First-principles data

At the WC level, MoNbTaP3 (R3) shows a mean density of states in a window of roughly ±0.2 eV centred on EF of 0.419 states/eV per atom.

At the SCAN level, Cu2CaAs2 (P-3m1) (using the CaMn2As2 cell parameters) shows a mean density of states in a window of roughly ±0.2 eV centred on EF of 0.791 states/eV per atom.

According to DFT (PBEsol), RuSi2Al6 (P-62m) (using the RuGa2Al6 cell parameters) (remark: doubtful) has a mean density of states in a window of roughly ±0.2 eV centred on EF of 0.407 states/eV per atom.

According to DFT-LDA, TiN (P-62m) has a mean density of states in a window of roughly ±0.2 eV centred on EF of 0.842 states/eV per atom.

According to r²SCAN+D3(BJ)-ATM, YHf2N3 (P-3m1) (+1% uniaxial strain along [0001]) has a mean density of states in a window of roughly ±0.2 eV centred on EF of 0.241 states/eV per atom, an energy relative to the unstrained structure of 1.469 meV per atom and a uniaxial normal stress (compression negative) of 3.801 GPa.

According to r²SCAN+rVV10, HfZrS3Te (P3m1) ((0001)-plane biaxial strain: +1%, cell clamped out of plane) has a mean density of states in a window of roughly ±0.2 eV centred on EF of 0.200 states/eV per atom, an energy relative to the unstrained structure of 2.190 meV per atom and a ⟨σ∥⟩ (tension positive) of 1.434 GPa.

At the DFT (PBEsol) level, Au8CrZr (P4/m) (using the ZrTiAu8 cell parameters) shows a mean density of states in a window of roughly ±0.2 eV centred on EF of 0.390 states/eV per atom and a largest on-site spin moment of 3.501 μB.

According to HSE06 hybrid DFT, CaZnGe (P4/nmm) has a mean density of states in a window of roughly ±0.2 eV centred on EF of 0.175 states/eV per atom.